First-principles data

HgCu2GeTe2Se2 [#5]; r²SCAN; net spin moment 0.00 μB per atom